First-principles data

1. low-density amorphous structure of InGaZnO4 at 5.24 grams per cubic centimetre, O atom (bonded to 2 In, 1 Ga and 1 Zn; 2.53 Å from the defect) at an O vacancy holding two H (charge 0; as two H on metals; the missing O was bonded to 2 In and 2 Zn; nearest metals Zn at 2.1 Å, In at 2.2 Å, Zn at 2.6 Å, In at 3.2 Å and Ga at 3.4 Å): DFT (r2SCAN) (remark: such values missed their lab check; a learned potential made the glass; includes a lasting rearrangement of the glass) ¹⁷O quadrupolar coupling constant C_Q 0.90 MHz, electric field gradient asymmetry parameter 0.65